DFT results

TaIrCoAl [R3m] was studied in LDA (remark: doubtful: it includes the strain energy of another functional's geometry), where its formation enthalpy equals -0.57 eV per atom.
Within DD-PBE0, tetragonal Br5 Cs2 Mo1 O1 [I4mm, tetragonal] is found to have a largest local spin magnetic moment μ$_{spin}$ of 0.492 μ_B.
Within PBEsol, hexagonal Ca2 I6 Sr1 [P-6, hexagonal] is found to have a CBM effective mass of 0.47 m₀.
Within HSE03+SOC, orthorhombic Nb1 Si1 Ta2 [Ama2, orthorhombic] (biaxial ε$_{∥}$ = +0.5%, (010) plane) is found to have a theoretical band-gap energy of 0.00 eV.
CuAu-ordered GaAlN$_{2}$ (under an applied pressure of 8 GPa) was studied in PBEsol, where its cell length a equals 3.103 Å, its lattice constant c equals 4.365 Å, its mass density equals 4.927 g/cm³, its nearest-neighbor distance averaged over all atoms equals 1.884 Å, its minimum first-shell distance around Ga equals 1.923 Å and its maximum first-shell bond length around gallium equals 1.923 Å.
Within HSE06+D3, triclinic C2 I1 N1 O1 [P-1, triclinic] (under an applied pressure of 8 GPa) is found to have a cell length a of 3.632 Å, a lattice parameter b of 6.680 Å, a lattice constant c of 6.969 Å, a mass density of 4.008 g/cm³, a nearest-neighbor distance averaged over all atoms of 1.353 Å and a minimum first-shell distance around C of 1.153 Å.
TiMo3 [Fm-3m] was studied in r2SCAN-L, where its volume per atom equals 15.7 Å³ per atom.
Within PBEsol, tetragonal Au2 In2 Sb1 Sn1 [P-4m2, tetragonal] is found to have a softest optical mode frequency at q = 0 (negative if unstable) of 41.98 cm-1, a basal-plane resistivity due to electron-phonon scattering at 300 K of 20.53 μΩ cm, a phonon-limited electrical resistivity ρ$_{c}$ at 300 K of 19.81 μΩ cm, an electron-phonon coupling strength λ of 0.618 and an electron MFP at 300 K of 7.037 nm.